wurtzite AlN with In on 4.17% of the cation sites, stress-free, one quasi-random Al46In2N48 cell, single domain by DFT-LDA (remark: not checked against measurements) => piezoelectric coefficient e33 1.59 C/m2, piezoelectric coefficient e31 -0.66 C/m2, piezoelectric coefficient e15 -0.37 C/m2, effective piezoelectric stress coefficient e31,f of a clamped film -1.14 C/m2
one Sb adatom on defective free-standing monolayer 1T-PtSe2 (one Pt vacancy) by r2SCAN+rVV10 (remark: not checked against measurements; a trap on the path costs more to leave; from below, a trap on the path costs more to leave; the highest hop lies on one face, not in the crossing) => penetration barrier from above, relative to the landing site 0.65 eV, out-of-plane diffusion barrier across the sheet from the bottom side, from the landing site 2.71 eV
a-Si3N4 surface bearing 4.3 NH2 groups and 4.3 NH groups per nm², reaction WF6 → WF5* + F* at a full inhibitor layer of acetic acid (bound by AcOH + NH2* → C2H3O2* + NH3; 4.3 per nm²), less one molecule per cell,, 1.16 nm² cell, gas at 10 Pa by transition-state theory on rev-vdW-DF2//r2SCAN+rVV10 (remark: not checked against measurements; its edge-sharing tetrahedra may be unusually reactive; one patch of a glass that a learned potential made; the slab has a lower form; with estimated vibrations) => Arrhenius activation energy of the reaction from the adsorbed state at 400 °C 0.69 eV, log10 of the rate constant from the adsorbed state in s⁻¹ at 400 °C 7.6, log10 of the reverse rate constant in s⁻¹ at 400 °C 4.7, log10 of the forward rate per site in s⁻¹ at 400 °C, ignoring the reverse reaction -2.3
the Σ41 (540)[001] symmetric tilt grain boundary in CsCl-type RuAl by DFT (PBEsol) (remark: not checked against measurements; a lower structure may exist; may depend on the cell's size) => GB energy 1.401 J m⁻²
CH3C(CH3)NC(CH3)N adsorbed on the Co/Si termination of CoSi(100) by rev-vdW-DF2 (remark: this method missed its lab check) => E_form (ref. CH4(g), NH3(g), H2(g)) 4.18 eV
Si(100)-(2×1), with one Cl on each dimer atom, etch step (*Si)2(*SiCl)CCl + HCl(g) → (*Si)(*SiCl)CHCl + *SiCl (HCl breaking the C-Si back bond; C in place of the reacting Si atom), 1.18 nm² cell by HSE06-D3(BJ)//r2SCAN+rVV10 with a ωB97M-V cluster correction (remark: not checked against measurements) => adsorption energy ΔE_ads of the unreacted species (more negative = more strongly bound) -0.16 eV, ΔE (separated reactants → product) -0.28 eV
fragmentation of AuH into gold and hydrogen atoms in the vapor phase by CCSD(T)//ωB97X-D3(BJ) (remark: not checked against measurements) => bond strength (BDE, 0 K) 3.10 eV
wurtzite gallium nitride [P63mc], N_i-H_i, charge +1, C1 symmetry, atom: the defect's H, with 1 N as neighbours by r2SCAN meta-GGA => Einstein wavenumber ν̃_E in the stiffest direction with the remaining atoms held fixed 3077 1/cm, single-atom vibrational frequency along the axis of intermediate stiffness with all other atoms frozen 1452 1/cm, single-atom vibrational frequency in the softest direction with all other atoms frozen 1101 1/cm
Lu3Ge4 [Cmcm], r2SCAN structure, axes a < b < c by DFT (PBEsol) => average Fermi velocity 5.69 ×10⁵ m/s
Ru [P63/mmc], Ag on Ru's site at the prismatic ⟨a⟩ edge dislocation, Burgers vector 1/3⟨11-20⟩, line along [0001], glide plane (1-100), one defect per 8.5 Å of line by DFT (PBEsol) (remark: the same calculation in r2SCAN missed its lab check in other metals) => binding energy to the dislocation (positive = attractive) 1.50 eV
Li2RhGa [F-43m] by r2SCAN + spin-orbit coupling (remark: not checked against measurements) => square of the Drude plasma energy, (ħω_p)² 44.0 eV²
pristine Mo(110) surface, reaction OMe* → H2C=O* + H* (ligand's decomposition on a metal; following MeOH → OMe* + H), 1.12 nm² cell by RPBE//r2SCAN+rVV10 (remark: not checked against measurements) => energy of reaction 0.32 eV, ΔE_r to the product at the lowest-energy site found -0.11 eV
Hg2AsF6 [C2/m], r2SCAN structure, axes a < c < b by HSE06 + Boltzmann transport with a constant mean free path (remark: not checked against measurements; without dispersion, so weakly bound layers or chains may lie too far apart) => transverse Lorentz-force magnetoresistance Δρ/ρ (mean over three axes, B × MFP = 100 T nm) 0.22 %, transverse Lorentz-force magnetoresistance Δρ/ρ (mean over three axes, B × MFP = 1000 T nm) 22 %, orbital magnetoresistance with field parallel to current (average of three axes, B times mean free path = 100 T nm) 0.006 %, orbital magnetoresistance with field parallel to current (average of three axes, B times mean free path = 1000 T nm) 0.38 %
amorphous Ga-Zn oxide (Ga:Zn = 1:2), O atom (neighbours Ga at 1.87 Å (which has 3 O), Zn at 1.94 Å (5 O), Zn at 2.02 Å (4 O), Zn at 2.32 Å (4 O); 2.11 Å from the defect) at an O vacancy holding one H (charge 0; as H on metal; the missing O was bonded to 1 Ga and 2 Zn; nearest metals Zn at 1.4 Å, Zn at 2.0 Å, Ga at 2.6 Å, Ga at 3.2 Å and Zn at 3.5 Å) by HSE06 on r2SCAN geometries (remark: a learned potential made the glass; this form is never the stable one in HSE06) => s contribution to the local spin moment in the PAW sphere 0.003 electrons, on-site p spin magnetisation within the PAW radius 0.064 electrons
bare rutile SnO2(110), ordered monolayer of the thiol C18H38S (R-SH → RS* + H*, R = octadecyl, H* on a surface anion), 3.11 molecules per nm², 2 per cell by rev-vdW-DF2 (remark: sensitive to the slab's thickness) => number of gauche defects in the tails 0 per cell, mean molecule–substrate bond count 1 per molecule, average S(molecule)–Sn(surface) bond distance 2.50 angstrom
bare a-InGaZnO4, surface O atom (bonded to Ga and In, and to Cl of the adsorbate; 0.1 Å above the adsorbate-free surface's top heavy atom) beside reacted ClF3 (split into ClF2 (on In and O) and F (on Zn)), coverage 0.86 per nm² by r2SCAN+rVV10 (remark: one small patch, and a learned potential made the glass; other products may be lower) => bond distance R(O–Ga) 1.99 angstrom, bond distance R(O–In) 2.34 angstrom, d(O–Cl_ads) 1.60 angstrom
hydroxyl-covered monoclinic HfO2(-111) with OH densities of 2.3 nm⁻² (terminal) and 2.3 nm⁻² (bridging), C atom (in C8H13HfO; bonded to 3 C and Hf) of the adsorbed product of the step O-H* + Hf(MeCp)2Me(OMe) → O-Hf(MeCp)Me(OMe)* + MeCpH, coverage 0.76 per nm² by r2SCAN on r2SCAN+rVV10 geometries (remark: the product may have lower forms) => ground-state Bader charge of C -0.12 e, net Bader charge of the core-ionized carbon atom, core-hole charge included -1.23 e, ΔN_Bader of the adsorbate (core-hole state minus ground state, overestimates charge transfer) 0.17
F2/fluorinated β-Ga2O3(010) (F_t 2.9 nm⁻², F_br 8.7 nm⁻²), coverage 0.73 per nm², reacted: split into F (on O) and F (on Ga), 1 F-F bond opened by HSE06-D3//r2SCAN+rVV10 (remark: not checked against measurements; the surface is metastable, as it has a lower form; other products may be lower) => reactive adsorption energy relative to the gas-phase molecule (negative = exothermic) -1.22 eV
hydroxylated (101) surface of α-cristobalite SiO2, 4.9 OH nm⁻², all single silanols, reaction O-AlEt2* → O-AlHEt* + CH2=CH2 (β-hydride elimination; following O-H* + AlEt3 → O-AlEt2* + C2H6; the grafted Al is bonded to one O and one OH of the surface), 1.63 nm² cell by ωB97M-V//r2SCAN+rVV10 (remark: not checked against measurements) => activation energy 2.20 eV, reverse barrier from the adsorbed products 0.75 eV
RuTi [Pm-3m], W on Ru's site, rich limits set by the pure elements or spontaneous vacancies, ignoring other compounds by PBEsol on r2SCAN geometries (remark: not checked against measurements) => solution energy of W under Ru-rich conditions, relative to bulk W 1.29 eV, solution energy of W under Ti-rich conditions, relative to bulk W -0.22 eV
gaseous Co(EtCp), name: (ethylcyclopentadienyl)cobalt by ωB97X-D3(BJ) => minimum Co–C distance between central atom and ligand 2.116 angstrom, longest center-to-ligand Co–C distance 2.121 angstrom
(110)-twinned MnP-type NiSi with Si replaced by Ag at the twin boundary, 1.47 solute atoms per nm² by r2SCAN meta-GGA (remark: not checked against measurements) => segregation energy at the most favourable site relative to the corresponding bulk NiSi site, negative if bound -0.52 eV
ionizing collision of an electron with a free BBrI2 molecule producing BBrI + I⁺ + 2e by CCSD(T)//ωB97X-D3(BJ) (remark: not checked against measurements) => thermodynamic threshold energy at 0 K 13.54 eV
AlH2Cl* → AlH2* + Cl* on W(110) by rev-vdW-DF2 (remark: this method missed its lab check; the barrier may be far too high, as the path may not begin at the reactant's lowest pose) => activation energy (E_a) relative to the adsorbed reactant state 0.65 eV, apparent activation energy relative to the gas-phase reactant -2.73 eV